DFT results

Calculations on the aqueous-phase conversion of [Ru(C2H3O2)2(H2O)4]⁺ to [Ru(C2H3O2)2(OH)(H2O)3] with release of H⁺ (ligand, in any protonation state: acetate) with ωB97M-V/SMD//B3LYP-D4 with 12 explicit outer waters (remark: this method missed its lab check; the method's mean absolute error on like measurements is 1.6 log units) yield a −log₁₀ K_a (T = 25 °C) of 3.4 and a Δ_rG° at 25 °C of 19.5 kJ mol⁻¹.
Calculations on the aqueous-phase conversion of [Ag(C2H7NO)(H2O)]⁺ to [Ag(C2H7NO)(OH)] with release of H⁺ (ligand, in any protonation state: ethanolamine) with r2SCAN-D4/SMD//B3LYP-D4 with 12 explicit outer waters (remark: the same calculation in ωB97M-V/SMD missed its lab check; the method's mean absolute error on like measurements is 2.6 log units) yield a −log₁₀ K_a (T = 25 °C) of 9.5.
With r2SCAN-D4/SMD//B3LYP-D4 with 12 explicit outer waters, we obtain for the aqueous equilibrium [ScF3(H2O)3] ⇌ [ScF3(OH)(H2O)2]⁻ + H⁺ (remark: the same calculation in ωB97M-V/SMD missed its lab check; the method's mean absolute error on like measurements is 2.6 log units) a −log₁₀ K_a (T = 25 °C) of 5.2.
Calculations on the aqueous-phase deprotonation reaction [Y(C2H7O7P2)(H2O)6]²⁺ → [Y(C2H6O7P2)(H2O)6]⁺ + H⁺ (ligand, in any protonation state: 1-hydroxyethane-1,1-diphosphonate) with ωB97M-V/SMD//B3LYP-D4 with 12 explicit outer waters (remark: this method missed its lab check; the method's mean absolute error on like measurements is 1.6 log units) yield a −log₁₀ K_a (T = 25 °C) of -1.6 and a Δ_rG° at 25 °C of -9.0 kJ mol⁻¹.
Calculations on the aqueous-phase conversion of [Sc(C4H4O6)(H2O)4]⁺ to [Sc(C4H3O6)(H2O)4] with release of H⁺ (ligand, in any protonation state: L-tartrate) with ωB97M-V/SMD//B3LYP-D4 with 12 explicit outer waters (remark: this method missed its lab check; the method's mean absolute error on like measurements is 1.6 log units) yield a −log₁₀ K_a (T = 25 °C) of 3.7 and a Δ_rG° at 25 °C of 21.0 kJ mol⁻¹.
With PBE0-D3(BJ)/SMD//B3LYP-D4 with no outer waters and a literature proton hydration energy, we obtain for the deprotonation of aqueous [Ga(C3H4N2)2(H2O)4]³⁺ to give [Ga(C3H4N2)2(OH)(H2O)3]²⁺ and H⁺ (ligand, in any protonation state: imidazole) (remark: the same calculation in ωB97M-V/SMD missed its lab check; the method's mean absolute error on like measurements is 4.1 log units) a −log₁₀ K_a (T = 25 °C) of -0.7.
With ωB97M-V/SMD//B3LYP-D4 with 12 explicit outer waters, we obtain for the dissociation of [Ce(C4H4O6)(H2O)6]²⁺ into [Ce(C4H4O6)(OH)(H2O)4]⁺, H2O and H⁺ in water (ligand, in any protonation state: L-tartrate) (remark: this method missed its lab check; the method's mean absolute error on like measurements is 1.6 log units) a −log₁₀ K_a (T = 25 °C) of -0.3 and a Δ_rG° at 25 °C of -1.8 kJ mol⁻¹.
Calculations on the aqueous-phase conversion of [Cd(C2H4NO2)(H2O)4]⁺ to [Cd(C2H4NO2)(OH)(H2O)3] with release of H⁺ (ligand, in any protonation state: glycinate) with r2SCAN-D4/SMD//B3LYP-D4 with 12 explicit outer waters (remark: the same calculation in ωB97M-V/SMD missed its lab check; the method's mean absolute error on like measurements is 2.6 log units) yield a −log₁₀ K_a (T = 25 °C) of 9.2.
With r2SCAN-D4/SMD//B3LYP-D4 with 12 explicit outer waters, we obtain for the aqueous equilibrium [Y(C3H2O4)(H2O)5]⁺ ⇌ [Y(C3H2O4)(OH)(H2O)4] + H⁺ (ligand, in any protonation state: malonate) (remark: the same calculation in ωB97M-V/SMD missed its lab check; the method's mean absolute error on like measurements is 2.6 log units) a −log₁₀ K_a (T = 25 °C) of 7.2.
Calculations on the aqueous equilibrium [La(C2O4)(H2O)6]⁺ ⇌ [La(C2O4)(OH)(H2O)5] + H⁺ (ligand, in any protonation state: oxalate) with r2SCAN-D4/SMD//B3LYP-D4 with 12 explicit outer waters (remark: the same calculation in ωB97M-V/SMD missed its lab check; the method's mean absolute error on like measurements is 2.6 log units) yield a −log₁₀ K_a (T = 25 °C) of 6.8.
Calculations on the acid dissociation [Ca(C4H4O6)(H2O)5] ⇌ [Ca(C4H4O6)(OH)(H2O)4]⁻ + H⁺ in water (ligand, in any protonation state: L-tartrate) with PBE0-D3(BJ)/SMD//B3LYP-D4 with no outer waters and a literature proton hydration energy (remark: the same calculation in ωB97M-V/SMD missed its lab check; the method's mean absolute error on like measurements is 4.1 log units) yield a −log₁₀ K_a (T = 25 °C) of 16.4.
Calculations on the aqueous equilibrium [Sn(C2H9N2)(OH)(H2O)2]²⁺ ⇌ [Sn(C2H8N2)(OH)]⁺ + 2 H2O + H⁺ (ligand, in any protonation state: ethylenediamine) with PBE0-D3(BJ)/SMD//B3LYP-D4 with 12 explicit outer waters (remark: the same calculation in ωB97M-V/SMD missed its lab check; the method's mean absolute error on like measurements is 2.2 log units) yield a −log₁₀ K_a (T = 25 °C) of 3.1.
Calculations on the aqueous equilibrium [Fe(C2H7O7P2)(H2O)5]⁺ ⇌ [Fe(C2H6O7P2)(H2O)4] + H2O + H⁺ (ligand, in any protonation state: 1-hydroxyethane-1,1-diphosphonate) with ωB97M-V/SMD//B3LYP-D4 with no outer waters and a literature proton hydration energy (remark: this method missed its lab check; the method's mean absolute error on like measurements is 4.1 log units) yield a −log₁₀ K_a (T = 25 °C) of -4.6 and a Δ_rG° at 25 °C of -26.3 kJ mol⁻¹.
Calculations on the dissociation of [Ga(CH3N5)2(OH)2(H2O)2]⁺ into [Ga(CH2N5)(CH3N5)(OH)2(H2O)], H2O and H⁺ in water (ligand, in any protonation state: 5-aminotetrazolate) with ωB97M-V/C-PCM//B3LYP-D4 with no outer waters and a literature proton hydration energy (remark: the same calculation in ωB97M-V/SMD missed its lab check) yield a −log₁₀ K_a (T = 25 °C) of 1.1.
Calculations on the conversion of aqueous [Ce(SO4)(H2O)7]²⁺ and H2O into [Ce(SO4)(OH)(H2O)7]⁺ and H⁺ (ligand, in any protonation state: sulfate) with PBE0-D3(BJ)/SMD//B3LYP-D4 with no outer waters and a literature proton hydration energy (remark: the same calculation in ωB97M-V/SMD missed its lab check; the method's mean absolute error on like measurements is 4.1 log units) yield a −log₁₀ K_a (T = 25 °C) of -1.3.
Calculations on the dissociation of [Bi(H3SiO4)(H2O)7]²⁺ into [Bi(H3SiO4)(OH)(H2O)5]⁺, H2O and H⁺ in water (ligand, in any protonation state: silicate) with LC-ωPBE-D3(BJ)/SMD//B3LYP-D4 with no outer waters and a literature proton hydration energy (remark: the same calculation in ωB97M-V/SMD missed its lab check; the method's mean absolute error on like measurements is 4.1 log units) yield a −log₁₀ K_a (T = 25 °C) of 1.7.
With LC-ωPBE-D3(BJ)/SMD//B3LYP-D4 with no outer waters and a literature proton hydration energy, we obtain for the acid dissociation [Fe(C6H6O7)(H2O)3] ⇌ [Fe(C6H5O7)(H2O)3]⁻ + H⁺ in water (ligand, in any protonation state: citrate) (remark: the same calculation in ωB97M-V/SMD missed its lab check; the method's mean absolute error on like measurements is 4.1 log units) a −log₁₀ K_a (T = 25 °C) of 5.4.
With r2SCAN-D4/SMD//B3LYP-D4 with no outer waters and a literature proton hydration energy, we obtain for the aqueous-phase conversion of [Ce(C4H4O6)(H2O)6]⁺ to [Ce(C4H4O6)(OH)(H2O)5] with release of H⁺ (ligand, in any protonation state: L-tartrate) (remark: the same calculation in ωB97M-V/SMD missed its lab check; the method's mean absolute error on like measurements is 4.0 log units; Ce's f orbital was held fixed, which can move it by several kJ/mol) a −log₁₀ K_a (T = 25 °C) of 10.1.
With LC-ωPBE-D3(BJ)/SMD//B3LYP-D4 with no outer waters and a literature proton hydration energy, we obtain for the solution-phase equilibrium [Sc(C6H5O2)(H2O)6]²⁺ ⇌ [Sc(C6H4O2)(H2O)4]⁺ + H⁺ + 2 H2O (solvent: water) (ligand, in any protonation state: catecholate) (remark: the same calculation in ωB97M-V/SMD missed its lab check; the method's mean absolute error on like measurements is 4.1 log units) a −log₁₀ K_a (T = 25 °C) of -3.2.
With PBE0-D3(BJ)/SMD//B3LYP-D4 with no outer waters and a literature proton hydration energy, we obtain for [BaF(H2O)7]⁺(aq) ⇌ [BaF(OH)(H2O)4](aq) + 2 H2O + H⁺(aq) (remark: the same calculation in ωB97M-V/SMD missed its lab check; the method's mean absolute error on like measurements is 4.1 log units) a −log₁₀ K_a (T = 25 °C) of 16.8.
Calculations on the acid dissociation [Sr(C4H4O6)(H2O)6] ⇌ [Sr(C4H4O6)(OH)(H2O)5]⁻ + H⁺ in water (ligand, in any protonation state: L-tartrate) with PBE0-D3(BJ)/SMD//B3LYP-D4 with 12 explicit outer waters (remark: the same calculation in ωB97M-V/SMD missed its lab check; the method's mean absolute error on like measurements is 2.2 log units) yield a −log₁₀ K_a (T = 25 °C) of 11.7.
Calculations on the aqueous equilibrium [Sr(C2H6O7P2)(H2O)5] + 2 H2O ⇌ [Sr(C2H5O7P2)(H2O)7]⁻ + H⁺ (ligand, in any protonation state: 1-hydroxyethane-1,1-diphosphonate) with PBE0-D3(BJ)/SMD//B3LYP-D4 with no outer waters and a literature proton hydration energy (remark: the same calculation in ωB97M-V/SMD missed its lab check; the method's mean absolute error on like measurements is 4.1 log units) yield a −log₁₀ K_a (T = 25 °C) of 11.4.
With r2SCAN-D4/SMD//B3LYP-D4 with 12 explicit outer waters, we obtain for the aqueous equilibrium [Ni(C10H13N2O8)]⁻ + H2O ⇌ [Ni(C10H12N2O8)(H2O)]²⁻ + H⁺ (ligand, in any protonation state: ethylenediaminetetraacetate) (remark: the same calculation in ωB97M-V/SMD missed its lab check; the method's mean absolute error on like measurements is 2.6 log units; a species may have a lower form) a −log₁₀ K_a (T = 25 °C) of 3.5.
Calculations on the aqueous-phase conversion of [Ru(C2H3O2)(H2O)5]⁺ to [Ru(C2H3O2)(OH)(H2O)4] with release of H⁺ (ligand, in any protonation state: acetate) with ωB97M-V/SMD//B3LYP-D4 with 12 explicit outer waters (remark: this method missed its lab check; the method's mean absolute error on like measurements is 1.6 log units) yield a −log₁₀ K_a (T = 25 °C) of 9.8 and a Δ_rG° at 25 °C of 55.9 kJ mol⁻¹.